DFT results

Calculations on CoB (cobalt monoboride) (I4$_{1}$/amd) (biaxially strained by +0.5% in the (001) plane) with PBEsol (remark: doubtful: the average over energy may be far from the value at the Fermi level itself, and can even change the other way) yield a mean density of states in a window of roughly ±0.2 eV centred on E$_{F}$ of 0.716 states/eV per atom. With r2SCAN, we obtain for InS$_{2}$Y (Cmme) a mean density of states in a window of roughly ±0.4 eV centred on E$_{F}$ of 0.137 states/eV per atom. With PBEsol, we obtain for As$_{6}$BIn$_{5}$ (Pm) ((001) biaxial strain, ε$_{∥}$ = +2%, ε$_{⊥}$ = 0) an optical reflectance for 589 nm light of 40.48 %, a n at 589 nm of 3.893, an optical constant k at λ = 589 nm of 1.491, a n at 193 nm of 0.960 and an optical constant k at λ = 193 nm of 2.291. Calculations on Ba$_{2}$FeTaO$_{6}$ (barium iron tantalate) (P4/mmm) (biaxially strained by -1.6% in the (001) plane) with PBEsol (remark: not the ground state) yield a mean density of states in a window of roughly ±0.2 eV centred on E$_{F}$ of 0.221 states/eV per atom, an electron spin polarization in an energy window around E$_{F}$ of -51.45 %, a maximum local spin moment of 3.196 μB, a ΔE vs. the undeformed cell of 7.562 meV per atom and a mean in-plane stress (negative in compression) of -5.587 GPa.